Calculated properties

When InSe₂ (space group C2/m, no. 12) is calculated with SCAN, the calculated band gap is 0.5 eV.
When a (101)-oriented slab of cadmium monoxide (thickness ~10 Å, Zn replacing the outermost Cd atoms) is calculated with r²SCAN, the calculated band gap is 1.2 eV.
When Zr2TaMoC4 (space group R3m) is calculated with HISS, the calculated band gap is 0.0 eV.
We ran HSE06 on Cu₆V₂S₄Te₃Se (space group Cm, no. 8) and found that its calculated band gap is 1.4 eV.
We ran HSE06 on CuNiAl₁₂ (space group R-3, no. 148) and found that its calculated band gap is 0.0 eV.
When the Nb₂PtAl₃ (10-10) surface (space group P6₃/mmc, no. 194) (13.5 Å thin film) is calculated with r2SCAN+SOC, the calculated band gap is 0.0 eV.
When Zr₂Nb₂BiSb (space group Cmcm, no. 63) is calculated with HSE06, the calculated band gap is 0.0 eV.
We ran HSE06 on Mg6CrWN8 (space group Cm) and found that its calculated band gap is 2.7 eV.
When the Pd₂B (010) surface (space group Pnnm, no. 58) (5.1 Å thin film) is calculated with HSEsol, the calculated band gap is 0.0 eV.
We ran PBEsol on titanium(II) oxide (space group Fm-3m, no. 225) and found that its calculated band gap is 0.0 eV.
When a (110) film of Zr4NbPd3 (about 7 Å thick) is calculated with HSE06, the calculated band gap is 0.0 eV.
We ran HSE06@PBE on Ca₄ZnCdN₄ (space group Cmmm, no. 65) and found that its calculated band gap is 1.4 eV.